Calculations on a surface Ti atom (bonded to 8 Si, and to N of the adsorbate; 0.1 Å above the adsorbate-free surface's top heavy atom; one of 2 alike) beside reacted SiH2(NHtBu)2 (split into C8H21N2Si (on Si and Ti) and H (on Si)) on bare (001) surface of C54-TiSi2 (coverage 0.64 per nm²) with r²SCAN ΔSCF on r²SCAN+rVV10 geometries (remark: its lab check passed, but had no case like this; the thin slab distorts; the surface is metastable, as it has a lower form; other products may be lower) yield a binding energy offset of the titanium 2p3/2 photoemission peak from the substrate's own peak of 0.73 eV, a Ti 2p3/2 initial-state shift vs. the substrate line of 1.14 eV and a final-state term of ΔE_B(Ti 2p3/2) relative to the substrate peak of -0.41 eV.

Calculations on a surface Ti atom (bonded to 3 O, and to 3 F and Mo of the adsorbate; 1.0 Å above the adsorbate-free surface's top heavy atom) beside intact adsorbed MoF6 on TiN(111), with a full layer of O in the places of the next N, and H on one O in three (coverage 1.08 per nm²) with PBEsol ΔSCF on r²SCAN+rVV10 geometries (remark: its lab check passed, but had no case like this; an idealized termination; may be in another magnetic state; a bond of the surface opens) yield a binding energy offset of the titanium 2p3/2 photoemission peak from the substrate's own peak of 0.37 eV.